DFT-r2SCAN predicts that an O atom (bonded to 1 In, 1 Ga and 2 Zn; to 1 In, 1 Ga and 1 Zn without the defect; 3.78 Å from the defect) at an O vacancy (charge +2; the missing O was bonded to 1 Ga and 2 Zn; nearest metals Zn at 1.9 Å, Ga at 2.1 Å, Zn at 2.6 Å, Zn at 2.8 Å and Zn at 3.3 Å) in amorphous form of InGaZnO4 (remark: such values missed their lab check; a learned potential made the glass) has a ¹⁷O quadrupole coupling C_Q (eQV_zz/h) of 3.84 MHz and an asymmetry parameter of the nuclear quadrupole interaction of 0.35.